DFT results

zirconium in aluminum at 600 K by r²SCAN → segregation energy at the most favorable site -0.743 eV, solute-induced volume change ΔV per solute atom 9.44 Å3